DFT results

formula	space group	system	method	remark	ZFS parameter D (spin-spin only) [MHz]	magnitude of the transverse zero-field splitting from dipolar spin-spin coupling alone [MHz]
4H-SiC	P63mc	B on Si's site next to Mg on Si's site, 4H polytype, charge -1, spin 1, on the quasi-cubic site of Si and the quasi-cubic site of Si, about C1 symmetry	r²SCAN on HSE06 geometries	such values missed their lab check; the ground state is unsure; not corrected for spin contamination; D's sign means little	-2075	646